compound & space group & case & method & remark & result \\
\hline
MgCdTe2 & P3m1 & holes & HSE06 + spin-orbit coupling & - & S (900 K, doping 1e+18 cm⁻³) 678 uV/K; S (900 K, doping 1e+19 cm⁻³) 480 uV/K; S (900 K, doping 1e+20 cm⁻³) 284 uV/K; S (900 K, doping 1e+21 cm⁻³) 108 uV/K \\
CuP4N7 & Pmn21 & holes & HSE06 + spin-orbit coupling & - & S (900 K, doping 1e+18 cm⁻³) 790 uV/K; S (900 K, doping 1e+19 cm⁻³) 591 uV/K; S (900 K, doping 1e+20 cm⁻³) 393 uV/K; S (900 K, doping 1e+21 cm⁻³) 191 uV/K \\
Bi$_{6}$O$_{8}$S & No. 148 & conduction electrons & HSE06 + spin-orbit coupling & - & S (900 K, doping 1e+18 cm⁻³) -653 uV/K; S (900 K, doping 1e+19 cm⁻³) -455 uV/K; S (900 K, doping 1e+20 cm⁻³) -260 uV/K; S (900 K, doping 1e+21 cm⁻³) -86 uV/K \\
MgGe2Se3 & Immm & electrons & r²SCAN + spin-orbit coupling & The undoped crystal's own electrons and holes change the coefficient by 10 μV/K or more up to 10¹⁹ per cm³ at 900 K, and the second set's often at heavier doping and lower temperature too. Those values hang on the gap, and on giving electrons and holes the same relaxation time. r2SCAN usually makes a gap too narrow. HSE06 gives these bands a gap of 0.88 eV & S (900 K, doping 1e+18 cm⁻³) -281 uV/K; S (900 K, doping 1e+19 cm⁻³) -476 uV/K; S (900 K, doping 1e+20 cm⁻³) -298 uV/K; S (900 K, doping 1e+21 cm⁻³) -135 uV/K \\
BaSe$_{3}$ & No. 113 & hole carriers & r²SCAN + spin-orbit coupling & The undoped crystal's own electrons and holes change the coefficient by 10 μV/K or more up to 10¹⁸ per cm³ at 900 K, and the second set's often at heavier doping and lower temperature too. Those values hang on the gap, and on giving electrons and holes the same relaxation time. r2SCAN usually makes a gap too narrow. HSE06 gives these bands a gap of 1.85 eV & S (900 K, doping 1e+18 cm⁻³) 766 uV/K; S (900 K, doping 1e+19 cm⁻³) 612 uV/K; S (900 K, doping 1e+20 cm⁻³) 415 uV/K; S (900 K, doping 1e+21 cm⁻³) 221 uV/K \\
CsAlF$_{4}$·2H$_{2}$O & No. 15 & conduction electrons & r²SCAN + spin-orbit coupling & - & S (900 K, doping 1e+18 cm⁻³) -549 uV/K; S (900 K, doping 1e+19 cm⁻³) -352 uV/K; S (900 K, doping 1e+20 cm⁻³) -167 uV/K \\
β-Ba$_{3}$Y(BO$_{3}$)$_{3}$ & - & hole carriers & r²SCAN + spin-orbit coupling & The holes are so heavy that they may hop rather than move in bands, which the calculation assumes & S (900 K, doping 1e+18 cm⁻³) 818 uV/K; S (900 K, doping 1e+19 cm⁻³) 620 uV/K; S (900 K, doping 1e+20 cm⁻³) 421 uV/K; S (900 K, doping 1e+21 cm⁻³) 220 uV/K \\
Cd$_{2}$TeSe & No. 122 & conduction electrons & HSE06 + spin-orbit coupling & - & S (900 K, doping 1e+18 cm⁻³) -355 uV/K; S (900 K, doping 1e+19 cm⁻³) -173 uV/K \\
TmIr3B2 & P6/mmm & electrons & r²SCAN + spin-orbit coupling & The undoped crystal's own electrons and holes change the coefficient by 10 μV/K or more up to 10²¹ per cm³ at 300 K, up to 10²¹ at 600 K and up to 10²¹ at 900 K, and the second set's often at heavier doping and lower temperature too. Those values hang on the overlap, and on giving electrons and holes the same relaxation time. r2SCAN can close a real gap. In the DFT code and without spin-orbit coupling, HSE06 gives these bands no gap & S (900 K, doping 1e+18 cm⁻³) -29 uV/K; S (900 K, doping 1e+19 cm⁻³) -29 uV/K; S (900 K, doping 1e+20 cm⁻³) -29 uV/K; S (900 K, doping 1e+21 cm⁻³) -28 uV/K \\
PbZrF$_{6}$ & No. 67 & hole carriers & r²SCAN + spin-orbit coupling & - & S (900 K, doping 1e+18 cm⁻³) 739 uV/K; S (900 K, doping 1e+19 cm⁻³) 540 uV/K; S (900 K, doping 1e+20 cm⁻³) 344 uV/K; S (900 K, doping 1e+21 cm⁻³) 158 uV/K \\
GaAsO$_{4}$ & No. 20 & hole carriers & HSE06 + spin-orbit coupling & The holes are so heavy that they may hop rather than move in bands, which the calculation assumes & S (900 K, doping 1e+18 cm⁻³) 872 uV/K; S (900 K, doping 1e+19 cm⁻³) 674 uV/K; S (900 K, doping 1e+20 cm⁻³) 476 uV/K; S (900 K, doping 1e+21 cm⁻³) 278 uV/K \\
monoclinic Li$_{2}$SO$_{4}$ & - & hole carriers & HSE06 + spin-orbit coupling & The holes are so heavy that they may hop rather than move in bands, which the calculation assumes & S (900 K, doping 1e+18 cm⁻³) 909 uV/K; S (900 K, doping 1e+19 cm⁻³) 711 uV/K; S (900 K, doping 1e+20 cm⁻³) 512 uV/K; S (900 K, doping 1e+21 cm⁻³) 314 uV/K \\
rock-salt AgF & Fm-3m & holes & HSE06 + spin-orbit coupling & - & S (900 K, doping 1e+18 cm⁻³) 845 uV/K; S (900 K, doping 1e+19 cm⁻³) 722 uV/K; S (900 K, doping 1e+20 cm⁻³) 524 uV/K; S (900 K, doping 1e+21 cm⁻³) 326 uV/K \\
Ca5SnS6 & C2/m & electrons & HSE06 + spin-orbit coupling & - & S (900 K, doping 1e+18 cm⁻³) -643 uV/K; S (900 K, doping 1e+19 cm⁻³) -445 uV/K; S (900 K, doping 1e+20 cm⁻³) -251 uV/K; S (900 K, doping 1e+21 cm⁻³) -83 uV/K \\
HgS & No. 176 & conduction electrons & HSE06 + spin-orbit coupling & - & S (900 K, doping 1e+18 cm⁻³) -347 uV/K; S (900 K, doping 1e+19 cm⁻³) -198 uV/K; S (900 K, doping 1e+20 cm⁻³) -71 uV/K \\
Ca$_{4}$Cu$_{3}$Zn$_{2}$P$_{5}$ & No. 194 & hole carriers & r²SCAN + spin-orbit coupling & The undoped crystal's own electrons and holes change the coefficient by 10 μV/K or more up to 10¹⁹ per cm³ at 300 K, up to 10¹⁹ at 600 K and up to 10²⁰ at 900 K, and the second set's often at heavier doping and lower temperature too. Those values hang on the gap, and on giving electrons and holes the same relaxation time. r2SCAN usually makes a gap too narrow. HSE06 gives these bands a gap of 0.59 eV & S (900 K, doping 1e+18 cm⁻³) 50 uV/K; S (900 K, doping 1e+19 cm⁻³) 59 uV/K; S (900 K, doping 1e+20 cm⁻³) 102 uV/K \\
BaTiO3 & P21/m & holes & HSE06 + spin-orbit coupling & - & S (900 K, doping 1e+18 cm⁻³) 802 uV/K; S (900 K, doping 1e+19 cm⁻³) 603 uV/K; S (900 K, doping 1e+20 cm⁻³) 406 uV/K; S (900 K, doping 1e+21 cm⁻³) 215 uV/K \\
BaHgS2 & Pmc21 & holes & HSE06 + spin-orbit coupling & - & S (900 K, doping 1e+18 cm⁻³) 720 uV/K; S (900 K, doping 1e+19 cm⁻³) 521 uV/K; S (900 K, doping 1e+20 cm⁻³) 326 uV/K; S (900 K, doping 1e+21 cm⁻³) 146 uV/K \\
Ba$_{2}$LaTaO$_{6}$ & No. 148 & hole carriers & r²SCAN + spin-orbit coupling & - & S (900 K, doping 1e+18 cm⁻³) 891 uV/K; S (900 K, doping 1e+19 cm⁻³) 693 uV/K; S (900 K, doping 1e+20 cm⁻³) 495 uV/K; S (900 K, doping 1e+21 cm⁻³) 297 uV/K \\
CuScZrSe$_{4}$ & No. 74 & hole carriers & HSE06 + spin-orbit coupling & - & S (900 K, doping 1e+18 cm⁻³) 10 uV/K; S (900 K, doping 1e+19 cm⁻³) 214 uV/K; S (900 K, doping 1e+20 cm⁻³) 215 uV/K; S (900 K, doping 1e+21 cm⁻³) 91 uV/K \\
CaSnV2O8 & C2/m & holes & HSE06 + spin-orbit coupling & - & S (900 K, doping 1e+18 cm⁻³) 773 uV/K; S (900 K, doping 1e+19 cm⁻³) 574 uV/K; S (900 K, doping 1e+20 cm⁻³) 378 uV/K; S (900 K, doping 1e+21 cm⁻³) 191 uV/K \\
HoIrSi$_{3}$ & No. 107 & hole carriers & HSE06 hybrid DFT & - & S (900 K, doping 1e+18 cm⁻³) 4 uV/K; S (900 K, doping 1e+19 cm⁻³) 4 uV/K; S (900 K, doping 1e+20 cm⁻³) 4 uV/K; S (900 K, doping 1e+21 cm⁻³) 3 uV/K \\
Pb$_{2}$OF$_{2}$ & No. 137 & conduction electrons & r²SCAN + spin-orbit coupling & - & S (900 K, doping 1e+18 cm⁻³) -579 uV/K; S (900 K, doping 1e+19 cm⁻³) -382 uV/K; S (900 K, doping 1e+20 cm⁻³) -194 uV/K; S (900 K, doping 1e+21 cm⁻³) -62 uV/K \\
SrGe$_{3}$S$_{4}$ & No. 6 & conduction electrons & r²SCAN + spin-orbit coupling & The undoped crystal's own electrons and holes change the coefficient by 10 μV/K or more up to 10¹⁸ per cm³ at 900 K, and the second set's often at heavier doping and lower temperature too. Those values hang on the gap, and on giving electrons and holes the same relaxation time. r2SCAN usually makes a gap too narrow. HSE06 gives these bands a gap of 1.19 eV & S (900 K, doping 1e+18 cm⁻³) -486 uV/K; S (900 K, doping 1e+19 cm⁻³) -334 uV/K; S (900 K, doping 1e+20 cm⁻³) -144 uV/K \\
Cu$_{2}$CdGeSe$_{3}$S & No. 8 & conduction electrons & HSE06 + spin-orbit coupling & - & S (900 K, doping 1e+18 cm⁻³) -381 uV/K; S (900 K, doping 1e+19 cm⁻³) -200 uV/K; S (900 K, doping 1e+20 cm⁻³) -101 uV/K \\
RbSrPO$_{4}$ & No. 62 & hole carriers & HSE06 + spin-orbit coupling & - & S (900 K, doping 1e+18 cm⁻³) 836 uV/K; S (900 K, doping 1e+19 cm⁻³) 637 uV/K; S (900 K, doping 1e+20 cm⁻³) 439 uV/K; S (900 K, doping 1e+21 cm⁻³) 246 uV/K \\
CuGa$_{5}$S$_{8}$ & No. 111 & hole carriers & HSE06 + spin-orbit coupling & - & S (900 K, doping 1e+18 cm⁻³) 776 uV/K; S (900 K, doping 1e+19 cm⁻³) 577 uV/K; S (900 K, doping 1e+20 cm⁻³) 379 uV/K; S (900 K, doping 1e+21 cm⁻³) 180 uV/K \\
CaMg(AsO4)F & C2/c & holes & HSE06 + spin-orbit coupling & The holes are so heavy that they may hop rather than move in bands, which the calculation assumes & S (900 K, doping 1e+18 cm⁻³) 890 uV/K; S (900 K, doping 1e+19 cm⁻³) 692 uV/K; S (900 K, doping 1e+20 cm⁻³) 494 uV/K; S (900 K, doping 1e+21 cm⁻³) 297 uV/K \\
Ba$_{2}$Ta$_{2}$O$_{7}$ & No. 63 & hole carriers & HSE06 + spin-orbit coupling & - & S (900 K, doping 1e+18 cm⁻³) 821 uV/K; S (900 K, doping 1e+19 cm⁻³) 623 uV/K; S (900 K, doping 1e+20 cm⁻³) 425 uV/K; S (900 K, doping 1e+21 cm⁻³) 233 uV/K \\
SrAu$_{2}$F$_{12}$ & No. 115 & conduction electrons & HSE06 + spin-orbit coupling & - & S (900 K, doping 1e+18 cm⁻³) -764 uV/K; S (900 K, doping 1e+19 cm⁻³) -566 uV/K; S (900 K, doping 1e+20 cm⁻³) -369 uV/K; S (900 K, doping 1e+21 cm⁻³) -178 uV/K \\
Sr$_{2}$Cu$_{2}$S$_{3}$ & No. 12 & hole carriers & HSE06 + spin-orbit coupling & - & S (900 K, doping 1e+18 cm⁻³) 734 uV/K; S (900 K, doping 1e+19 cm⁻³) 537 uV/K; S (900 K, doping 1e+20 cm⁻³) 342 uV/K; S (900 K, doping 1e+21 cm⁻³) 163 uV/K \\
CaPd3Ti4O12 & Im-3 & holes & r²SCAN + spin-orbit coupling & The undoped crystal's own electrons and holes change the coefficient by 10 μV/K or more up to 10¹⁹ per cm³ at 600 K and up to 10²⁰ at 900 K, and the second set's often at heavier doping and lower temperature too. Those values, of which some even have their sign reversed, hang on the gap, and on giving electrons and holes the same relaxation time. r2SCAN usually makes a gap too narrow. HSE06 gives these bands a gap of 2.12 eV; The holes are so heavy that they may hop rather than move in bands, which the calculation assumes & S (900 K, doping 1e+18 cm⁻³) -393 uV/K; S (900 K, doping 1e+19 cm⁻³) -288 uV/K; S (900 K, doping 1e+20 cm⁻³) 352 uV/K; S (900 K, doping 1e+21 cm⁻³) 264 uV/K \\